First-principles data

Cu2PdSe4Sn [I-42m] by r²SCAN => tin 5p occupation number per atom 2.0, selenium 4p occupation number per atom 4.6, occupied Se 4p band centre relative to EF -3.75 eV
C22H18CuEr2N2O18 [P-1] by r2SCAN+rVV10 => atomic volume 10 Å3/atom
AuCu3La4 [Pmm2] by r²SCAN => ΔEf -0.3 eV/atom
Pa5Zr [C2/m] by r²SCAN => ΔEf 0.0 eV/atom
Fe2IrV [P4/mmm] by r²SCAN => abs(m_spin) on V (SOC) 1.62 μ_B, abs(m_spin) on Fe (SOC) 2.70 μ_B, abs(m_spin) on Ir (SOC) 0.32 μ_B, net μ_spin (SOC) 3.67 μB per formula unit
Cu3In2La [Cmmm] by r²SCAN => mean net atomic charge of La from Bader analysis 1.44 e, mean net atomic charge of Cu from Bader analysis -0.35 e, mean net atomic charge of In from Bader analysis -0.19 e
CoIMgO6 [P312] by r2SCAN shifted to the HSE06 gap => absorption threshold for vertical transitions at α = 1 μm⁻¹ 4.60 eV, theoretical onset–gap separation (E_onset − E_gap) 0.73 eV, absorption threshold for vertical transitions at α = 10 μm⁻¹ 4.77 eV, direct-transition absorption coefficient α(589 nm) 0.00 per μm, limiting efficiency of a 0.5-micrometre-thick solar cell based on the direct absorption spectrum 0.0 %
MnNa6Te4 [P63mc] by r2SCAN+rVV10 => compression modulus 22 GPa
Bi2Hf2Ni4Sb2Zr [I-42m] by r²SCAN => ΔEf -0.6 eV/atom
O2Rb2Zn [P21/c] by r²SCAN => mean net atomic charge of Rb from Bader analysis 0.81 e, mean net atomic charge of Zn from Bader analysis 1.10 e, mean net atomic charge of O from Bader analysis -1.36 e
Ba5O(PO4)3 [P63/m] by r²SCAN => P-site Vzz 0.44 ×10²¹ V/m², P-site field-gradient asymmetry parameter 0.29
As3GeNa [P21/m] by r²SCAN => electronic band gap at the r2SCAN level without SOC 0.53 eV
Pt5TaTi2 [Ibam] by r²SCAN => N(EF) 0.44 per eV per atom
AuCa2Si2 [C2/m] by r²SCAN => ΔEf -0.7 eV/atom
Sn2TeSe3 [Pm] by r2SCAN+rVV10 shifted to the HSE06 gap => a-axis refractive index at 589 nm 3.67, index of refraction for b-polarized light (589 nm) 3.75, refractive index along the c axis at 589 nm 3.79
Fr2I6Np [Fm-3m] by r2SCAN+rVV10 shifted to the HSE06 gap => static refractive index n(0) 2.05, electronic contribution to the dielectric constant 4.20, refractive index n (λ = 589 nm) 2.23, absorption threshold for vertical transitions at α = 1 μm⁻¹ 2.24 eV, theoretical onset–gap separation (E_onset − E_gap) 0.09 eV, absorption threshold for vertical transitions at α = 10 μm⁻¹ 2.85 eV
MoTa3V8 [P3m1] by r²SCAN => plasma energy ħω_p 2.95 eV, r.m.s. Fermi speed 3.06 ×10⁵ m/s, electrical resistivity times electron MFP 18.2 ×10⁻¹⁶ Ω m², minimum unscreened plasma frequency 1.98 eV, largest principal plasma frequency 3.33 eV, resistivity–mean free path product along the best axis 14.3 ×10⁻¹⁶ Ω m²
O12P4Rb2Sr [I-4] by r²SCAN => minimum phosphorus–oxygen bond distance d_min 1.48 Å, minimum strontium–oxygen bond distance d_min 2.54 Å, minimum rubidium–oxygen bond distance d_min 2.88 Å
Hf2Ni3CuIn2 [P3m1] by r²SCAN => plasma energy ħω_p 3.65 eV, r.m.s. Fermi speed 4.48 ×10⁵ m/s, electrical resistivity times electron MFP 17.8 ×10⁻¹⁶ Ω m², minimum unscreened plasma frequency 2.20 eV, largest principal plasma frequency 4.19 eV, resistivity–mean free path product along the best axis 13.9 ×10⁻¹⁶ Ω m²
AgCu3Cr4O12 [Im-3] by r2SCAN+U => minimum copper–oxygen bond distance d_min 1.86 Å, minimum chromium–oxygen bond distance d_min 1.94 Å, minimum silver–oxygen bond distance d_min 2.61 Å
RbK3H4 [I4/mmm] by r²SCAN => electron effective mass m* 0.54 m0
InY2Zn6 [P-3m1] by r²SCAN => hyperbolic bandwidth 0.00 eV, interband ε2 averaged over 800–2500 nm 47
GeIr3La6 [P21/m] by r²SCAN => lanthanum 5d occupation number per atom 2.1, occupied La 5d band centre relative to EF -2.25 eV, lanthanum 4f occupation number per atom 0.2, occupied La 4f band centre relative to EF -2.12 eV, iridium 5d occupation number per atom 8.0, occupied Ir 5d band centre relative to EF -2.68 eV
BiP2S6Tl [P21] by r²SCAN => density of states effective mass for electrons 4.2 m0, conduction band effective density of states Nc at 300 K 2.2e+20 cm^-3, energy separation to the next conduction band 0.01 eV, mh* 1.9 m0, valence-band density-of-states effective mass 2.3 m0, Nv at 300 K 8.9e+19 cm^-3